Task: estimate the HISS result for zinc on the silicon site near the interface of a-SiO2 on a-InGaZnO4 (interface 1, depth 1.1 Å into a-SiO2, 4 oxygen neighbors) (remark: one site in one model; shallow levels aren't counted; includes a wider rearrangement of the stack).
Answer: thermodynamically stable charge state with E_F at the valence band maximum of amorphous InGaZnO4 2 e and thermodynamically stable charge state for E_F at the a-InGaZnO4 CBM -2 e

Q: What does DFT-HSE06 give for iron on the gallium site near the interface of a-HfO2 on a-InGaZnO4 (2.9 Å into the a-InGaZnO4 from interface 1) (remark: one site in one model; shallow levels aren't counted)?
A: The thermodynamically stable charge state with E_F at the valence band maximum of amorphous InGaZnO4 is 1 e and the thermodynamically stable charge state for E_F at the a-InGaZnO4 CBM is 0.00 e.

Task: estimate the HISS result for magnesium on the aluminum site near the interface of a-Al2O3 on a-InGaZnO4 (interface 2, depth 0.5 Å into a-Al2O3, 4 oxygen neighbors) (remark: one site in one model; shallow levels aren't counted).
Answer: thermodynamically stable charge state with E_F at the valence band maximum of amorphous InGaZnO4 1 e and thermodynamically stable charge state for E_F at the a-InGaZnO4 CBM -1 e